First-principles data

HfZrO4 (Pc, no. 7), nearest-neighbor Sr_Hf–C_O pair, polar orthorhombic phase, Hf and Zr in alternate (001) planes, charge +1, spin 1/2, on the O site with 2 Hf and 2 Zr at a mean 2.19 Å, about C1 symmetry, nucleus: Sr with 7 O at 2.26 to 3.08 Å, part of the defect, 3.13 Å from the atom with the most spin by PBEsol on HSE06 geometries (remark: this charge is never the stable one; the isotropic part lacks core polarization) → isotropic hyperfine interaction constant A_iso for ⁸⁷Sr 0.40 MHz, dipolar hyperfine coupling constant T of ⁸⁷Sr (A∥ = a_iso + 2T) -0.08 MHz